{"compound": "wurtzite gallium nitride", "system": "Fe-Si pair (Fe_Ga–Si_Ga), charge 0, C1 symmetry, local vibrational mode: the 7th highest of 8, in a phonon gap", "method": "DFT-r2SCAN", "proportion of the vibrational mode's kinetic energy localised on the silicon of the defect": 0.42, "highest single-atom kinetic energy fraction of the mode among 3 N neighbors at 1.79 Å from the defect Si atom": 0.12, "fraction of the mode's kinetic energy on an N atom 1.79 Å from the defect's Si (2nd largest fraction among 3 such atoms)": 0.08, "mode kinetic energy fraction on N at 1.79 Å from the defect Si atom (3rd highest value among 3 such neighbors)": 0.04, "mode kinetic energy fraction on N at 1.74 Å from the defect's Si": 0.04, "angle of the mode eigenvector to the crystallographic c axis at the defect's silicon atom [deg]": 24}
{"compound": "zinc blende aluminum arsenide", "system": "H-H pair (H_i–H_i), charge 0, nearly D2d symmetry, local vibrational mode: the 3rd highest of 3, mainly a rattling of the whole H2 molecule", "method": "DFT-r2SCAN", "fraction of the mode's kinetic energy on one of the two H atoms of the defect": 0.48, "modal KE fraction on the other defect H": 0.48, "tilt of the oscillation direction away from ⟨100⟩ for one of the two H atoms of the defect complex [deg]": 2}